Calculated properties

DFT (r2SCAN) run on amorphous In-Ga-Zn oxide (In:Ga:Zn = 2:1:3), In atom (bonded to 5 O; 3.24 Å from the defect) at an O vacancy holding one H (charge -1; as H on metal; the missing O was bonded to 2 In and 2 Zn; nearest metals Zn at 1.9 Å, In at 1.9 Å, Zn at 2.3 Å, In at 2.6 Å and Zn at 3.7 Å) (remark: not checked against measurements; a learned potential made the glass; it may ionize in a larger cell; metals trap two of the electrons, and in HSE06 such forms are almost never as stable as charge +1; without the cell's charged background, about 0.2 eV higher per unit of positive charge; with the core hole its sign may differ) finished: initial-state chemical shift of the In 1s binding energy from its mean in the defect-free film = 0.26 eV, initial-state contribution to the In 1s binding energy shift, referenced to the same atom with no defect present = -0.05 eV
a collision-limit estimate on r²SCAN-D4//PBE0-D3(BJ) run on gas-phase reaction [Li(OiPr)]2 → 2 Li(OiPr) (remark: not checked against measurements) finished: log10 of the upper limit to the high-pressure-limit rate constant (s⁻¹) at 200 °C = -7.2, log10 of the upper limit to the high-pressure-limit rate constant (s⁻¹) at 300 °C = -2.6, log10 of the upper limit to the high-pressure-limit rate constant (s⁻¹) at 400 °C = 0.7
HSE06 on r²SCAN geometries run on In-Ga-Zn oxide (amorphous, 4:1:1 metal atomic ratio), O atom (neighbours Zn at 1.95 Å (which has 4 O), Zn at 1.99 Å (5 O), Zn at 2.13 Å (4 O), In at 2.14 Å (3 O); 3.32 Å from the defect) at an O vacancy holding one H (charge 0; as H on metal; the missing O was bonded to 1 In and 2 Ga; nearest metals In at 1.9 Å, Zn at 2.0 Å, In at 2.4 Å, In at 2.5 Å and Ga at 3.4 Å) (remark: a learned potential made the glass; the structure isn't a minimum in HSE06; this form is never the stable one in HSE06) finished: integrated s spin density within the atom's PAW sphere = 0.004 electrons, atomic p spin population (PAW sphere) = 0.056 electrons
DD-RSH-CAM run on ZnInGaO4 [R3m], interstitial N (remark: a lower state may be missing; a further charge may be stable; this method missed its lab check) finished: most positive stable charge = 3 e, minimum stable charge state = 0.00 e
hybrid DFT (HSE06) run on CuAu-type In₀.₅Ga₀.₅As, Ru_Ga defect, chemically ordered alloy, most stable configuration at every charge state (remark: not checked against measurements) finished: defect relaxation volume for q = 0 = -4.9 Å3, dE_f/dε for biaxial strain in the (001) plane, tension positive, q = 0 = -11 meV/%, formation energy change per unit tensile strain under uniaxial stress along [100] (tetragonal axes), lowest value over orientations, q = 0 = -38 meV/%, maximum strain derivative of the defect formation energy over orientations, uniaxial tension along [100] of the tetragonal cell, charge state 0 = 27 meV/%
ωB97M-V//ωB97X-D3(BJ) run on gas-phase ion-pair formation e⁻ + Nb(NtBu)Cl2 → Nb(NtBu)Cl⁺ + Cl⁻ + e⁻ (remark: not checked against measurements) finished: Eth (thermochemical, 0 K) = 8.19 eV
scalar-relativistic LDA run on two-atom system of uncharged In and Lu in free space, collision: head-on, energy: CM frame, electronic state: lowest found (remark: not checked against measurements) finished: r_min(E = 1000 eV) = 0.726 angstrom, r_min(E = 3000 eV) = 0.535 angstrom
PBEsol ΔSCF on r²SCAN geometries run on wurtzite BeO, V_Be-V_O complex, charge 0, atom: O with 3 Be at 1.54 to 1.56 Å, 1.8 Å from the defect (remark: such values missed their lab check) finished: O 1s binding energy shift with respect to the pristine bulk = -1.70 eV
rev-vdW-DF2//r²SCAN+rVV10 run on β-Si₃N₄(0001) with 6.0 Si-H/nm² and 6.0 NH/nm², reaction aniline → NHPh* + H* (by N-H scission, opening one of the surface's Si-N bonds), surface cell area 1.50 nm² (remark: not checked against measurements) finished: reaction energy from the separated reactants to the adsorbed products = 1.14 eV
r²SCAN+rVV10//rev-vdW-DF2 run on BH₂* → BH* + H* on Rh(111) (remark: not checked against measurements; the slab's lower magnetic state isn't used) finished: ΔE of reaction with adsorbates at infinite separation = -0.20 eV
PBEsol + Boltzmann transport with a constant mean free path run on Zr₅Sb₄ [#193], crystal structure from r2SCAN (remark: not checked against measurements) finished: transverse orbital magnetoresistance ratio averaged over three axes for field times mean free path of 100 T nm = 4.4 %, transverse orbital magnetoresistance ratio averaged over three axes for field times mean free path of 1000 T nm = 69 %, orbital LMR at B × MFP = 100 T nm (mean of three axes) = 2.3 %, orbital LMR at B × MFP = 1000 T nm (mean of three axes) = 27 %
CCSD(T)//ωB97X-D3(BJ) run on gas-phase dissociation BMe3(PH3) → BMe3 + PH3 (remark: not checked against measurements) finished: bond cleavage energy at 0 K = 0.06 eV